Computed values

According to r2SCAN+rVV10, the reaction SiH2I2(g) → SiH2I* + I* (dissociative adsorption; SiH2I goes to the Ge rest atom and I to the Ge adatom) at an adatom and the nearest rest atom (bare Ge and bare Ge) on clean Ge(111)-2×2 with adatoms (1.66 nm² cell) has a TS distance between the Si and Ge atoms that become bonded of 2.98 Å, a TS distance between the I and Ge atoms that become bonded of 3.31 Å, a d(Si–I) at the TS (bond cleaved) of 2.55 Å and a lower bound on the size of the imaginary frequency along the reaction coordinate at the TS of 38 1/cm.